DFT results

According to HSE06+SOC, the junction between Ga0.5In0.5Sb and Al0.875In0.125Sb on a (001) GaSb substrate has an E_c(Al0.875In0.125Sb) - E_c(Ga0.5In0.5Sb) of 0.547 eV, an E_v(Ga0.5In0.5Sb) - E_v(Al0.875In0.125Sb) of 0.476 eV, a computed energy gap of Ga0.5In0.5Sb of 0.328 eV and a computed energy gap of Al0.875In0.125Sb of 1.35 eV.
At the HSE06+SOC level, the junction between ZnTe0.875S0.125 and MgSe0.875S0.125 on a (001) CdS substrate shows an E_c(MgSe0.875S0.125) - E_c(ZnTe0.875S0.125) of -0.243 eV, an E_v(ZnTe0.875S0.125) - E_v(MgSe0.875S0.125) of 1.88 eV, a computed energy gap of ZnTe0.875S0.125 of 1.94 eV and a computed energy gap of MgSe0.875S0.125 of 3.58 eV.
According to a dielectric-dependent hybrid+SOC, the junction between BaZrO3 and SrGe0.25Zr0.75O3 on a (001) LaInO3 substrate (remark: this method failed a lab check: barrier for electrons) has an E_c(SrGe0.25Zr0.75O3) - E_c(BaZrO3) of 0.780 eV.
According to HSE06+SOC, In0.125Ga0.875As/In0.625Al0.125Ga0.25As0.375P0.625 on In0.125Al0.875As(001) has an E_c(In0.625Al0.125Ga0.25As0.375P0.625) - E_c(In0.125Ga0.875As) of 0.138 eV, an E_v(In0.125Ga0.875As) - E_v(In0.625Al0.125Ga0.25As0.375P0.625) of 0.275 eV, a computed energy gap of In0.125Ga0.875As of 1.02 eV and a computed energy gap of In0.625Al0.125Ga0.25As0.375P0.625 of 1.44 eV.
At the HSE06+SOC level, the junction between AlAs and In0.25Al0.75As0.3125P0.6875 on a (110) GaAs substrate shows an E_c(In0.25Al0.75As0.3125P0.6875) - E_c(AlAs) of -0.0343 eV, an E_v(AlAs) - E_v(In0.25Al0.75As0.3125P0.6875) of 0.136 eV, a computed energy gap of AlAs of 1.97 eV and a computed energy gap of In0.25Al0.75As0.3125P0.6875 of 2.07 eV.
At the HSE06+SOC level, the junction between Ge0.65625Si0.34375 and Ge0.875Si0.125 on a (001) Ge substrate shows an E_c(Ge0.875Si0.125) - E_c(Ge0.65625Si0.34375) of 0.197 eV, an E_v(Ge0.65625Si0.34375) - E_v(Ge0.875Si0.125) of -0.123 eV, a computed energy gap of Ge0.65625Si0.34375 of 0.737 eV and a computed energy gap of Ge0.875Si0.125 of 0.811 eV.
At the HSE06+SOC level, the junction between In0.0625Al0.0625Ga0.875Sb and Ga0.5625Al0.4375Sb on a (110) GaSb substrate shows an E_c(Ga0.5625Al0.4375Sb) - E_c(In0.0625Al0.0625Ga0.875Sb) of 0.330 eV, an E_v(In0.0625Al0.0625Ga0.875Sb) - E_v(Ga0.5625Al0.4375Sb) of 0.185 eV, a computed energy gap of In0.0625Al0.0625Ga0.875Sb of 0.593 eV and a computed energy gap of Ga0.5625Al0.4375Sb of 1.11 eV.
According to HSE06+SOC, In0.5Ga0.5As/In0.375Al0.5625Ga0.0625As on InP(001) has an E_c(In0.375Al0.5625Ga0.0625As) - E_c(In0.5Ga0.5As) of 0.564 eV, an E_v(In0.5Ga0.5As) - E_v(In0.375Al0.5625Ga0.0625As) of 0.265 eV, a computed energy gap of In0.5Ga0.5As of 0.652 eV and a computed energy gap of In0.375Al0.5625Ga0.0625As of 1.48 eV.
At the a dielectric-dependent hybrid+SOC level, the junction between KNb0.75Ta0.25O3 and Pb0.5Sr0.5HfO3 on a (001) Pb0.5Sr0.5HfO3 substrate (remark: this method failed a lab check: barrier for electrons) shows an E_c(Pb0.5Sr0.5HfO3) - E_c(KNb0.75Ta0.25O3) of 1.96 eV.
At the HSE06+SOC level, the junction between GaAs and In0.25Al0.25Ga0.5As on a (001) GaAs substrate shows an E_c(In0.25Al0.25Ga0.5As) - E_c(GaAs) of 0.0392 eV, an E_v(GaAs) - E_v(In0.25Al0.25Ga0.5As) of 0.0385 eV, a computed energy gap of GaAs of 1.30 eV and a computed energy gap of In0.25Al0.25Ga0.5As of 1.38 eV.
According to HSE06+SOC, the junction between Al0.3125In0.6875P and Al0.875In0.125As on a (001) In0.375Al0.625P substrate has an E_c(Al0.875In0.125As) - E_c(Al0.3125In0.6875P) of -0.110 eV, an E_v(Al0.3125In0.6875P) - E_v(Al0.875In0.125As) of -0.162 eV, a computed energy gap of Al0.3125In0.6875P of 2.10 eV and a computed energy gap of Al0.875In0.125As of 1.82 eV.
At the HSE06+SOC level, the junction between CdTe0.8125Se0.1875 and Zn0.0625Cd0.8125Mg0.125Te on a (001) CdTe substrate shows an E_c(Zn0.0625Cd0.8125Mg0.125Te) - E_c(CdTe0.8125Se0.1875) of 0.295 eV, an E_v(CdTe0.8125Se0.1875) - E_v(Zn0.0625Cd0.8125Mg0.125Te) of 0.0233 eV, a computed energy gap of CdTe0.8125Se0.1875 of 1.13 eV and a computed energy gap of Zn0.0625Cd0.8125Mg0.125Te of 1.45 eV.
At the a dielectric-dependent hybrid+SOC level, the junction between LaSc0.25Ga0.75O3 and AgNbO3 on a (001) K0.5Ag0.5TaO3 substrate (remark: this method failed a lab check: barrier for electrons) shows an E_c(AgNbO3) - E_c(LaSc0.25Ga0.75O3) of -3.23 eV.
At the HSE06+SOC level, the junction between Ga0.3125In0.6875As and AlSb0.75As0.25 on a (110) InAs substrate shows an E_c(AlSb0.75As0.25) - E_c(Ga0.3125In0.6875As) of 1.37 eV, an E_v(Ga0.3125In0.6875As) - E_v(AlSb0.75As0.25) of -0.0290 eV, a computed energy gap of Ga0.3125In0.6875As of 0.137 eV and a computed energy gap of AlSb0.75As0.25 of 1.47 eV.
According to HSE06+SOC, the junction between Ge and Ge0.9375Si0.0625 on a (001) Ge substrate has an E_c(Ge0.9375Si0.0625) - E_c(Ge) of 0.00290 eV, an E_v(Ge) - E_v(Ge0.9375Si0.0625) of 0.0418 eV, a computed energy gap of Ge of 0.716 eV and a computed energy gap of Ge0.9375Si0.0625 of 0.760 eV.
According to HSE06+SOC, Cd0.3125Mg0.6875Se/Hg0.6875Mg0.3125S on MgS0.3125Se0.6875(001) has an E_c(Hg0.6875Mg0.3125S) - E_c(Cd0.3125Mg0.6875Se) of -1.18 eV, an E_v(Cd0.3125Mg0.6875Se) - E_v(Hg0.6875Mg0.3125S) of -0.181 eV, a computed energy gap of Cd0.3125Mg0.6875Se of 2.69 eV and a computed energy gap of Hg0.6875Mg0.3125S of 1.33 eV.
According to HSE06+SOC, the junction between Cd0.8125Zn0.1875Se and Cd0.6875Mg0.3125S0.75Te0.25 on a (001) InP substrate has an E_c(Cd0.6875Mg0.3125S0.75Te0.25) - E_c(Cd0.8125Zn0.1875Se) of 0.385 eV, an E_v(Cd0.8125Zn0.1875Se) - E_v(Cd0.6875Mg0.3125S0.75Te0.25) of -0.00804 eV, a computed energy gap of Cd0.8125Zn0.1875Se of 1.46 eV and a computed energy gap of Cd0.6875Mg0.3125S0.75Te0.25 of 1.83 eV.
According to HSE06+SOC, the junction between Ge0.3125Si0.6875 and Sn0.125Si0.875 on a (110) Si substrate has an E_c(Sn0.125Si0.875) - E_c(Ge0.3125Si0.6875) of -0.291 eV, an E_v(Ge0.3125Si0.6875) - E_v(Sn0.125Si0.875) of -0.188 eV, a computed energy gap of Ge0.3125Si0.6875 of 0.848 eV and a computed energy gap of Sn0.125Si0.875 of 0.370 eV.
At the a dielectric-dependent hybrid+SOC level, β-Al1.5In0.5O3/β-In0.25Ga1.75O3 on β-In0.25Ga1.75O3(010) shows an E_c(β-In0.25Ga1.75O3) - E_c(β-Al1.5In0.5O3) of -1.05 eV, a computed energy gap of β-Al1.5In0.5O3 of 5.97 eV and a computed energy gap of β-In0.25Ga1.75O3 of 4.75 eV.
At the HSE06+SOC level, the junction between ZnSe0.8125S0.1875 and Mg0.5625Zn0.4375S on a (110) Mg0.5625Zn0.4375S substrate shows an E_c(Mg0.5625Zn0.4375S) - E_c(ZnSe0.8125S0.1875) of 0.276 eV, an E_v(ZnSe0.8125S0.1875) - E_v(Mg0.5625Zn0.4375S) of 1.18 eV, a computed energy gap of ZnSe0.8125S0.1875 of 2.48 eV and a computed energy gap of Mg0.5625Zn0.4375S of 3.94 eV.
At the a dielectric-dependent hybrid+SOC level, the junction between NaSb0.25Ta0.75O3 and Sr0.5Ba0.5TiO3 on a (001) Sr0.5Pb0.5TiO3 substrate (remark: this method failed a lab check: barrier for electrons) shows an E_c(Sr0.5Ba0.5TiO3) - E_c(NaSb0.25Ta0.75O3) of -0.641 eV.
According to HSE06+SOC, the junction between AlP and In0.3125Al0.5Ga0.1875As0.25P0.75 on a (001) AlP substrate has an E_c(In0.3125Al0.5Ga0.1875As0.25P0.75) - E_c(AlP) of 0.245 eV, an E_v(AlP) - E_v(In0.3125Al0.5Ga0.1875As0.25P0.75) of -0.629 eV, a computed energy gap of AlP of 2.25 eV and a computed energy gap of In0.3125Al0.5Ga0.1875As0.25P0.75 of 1.87 eV.
At the HSE06+SOC level, Al0.5Ga0.5P/AlP on AlP(001) shows an E_c(AlP) - E_c(Al0.5Ga0.5P) of -0.278 eV, an E_v(Al0.5Ga0.5P) - E_v(AlP) of 0.318 eV, a computed energy gap of Al0.5Ga0.5P of 2.21 eV and a computed energy gap of AlP of 2.25 eV.
According to HSE06+SOC, the junction between Ge and Si0.375Ge0.5625Sn0.0625 on a (001) Ge substrate has an E_c(Si0.375Ge0.5625Sn0.0625) - E_c(Ge) of -0.114 eV, an E_v(Ge) - E_v(Si0.375Ge0.5625Sn0.0625) of 0.174 eV, a computed energy gap of Ge of 0.716 eV and a computed energy gap of Si0.375Ge0.5625Sn0.0625 of 0.775 eV.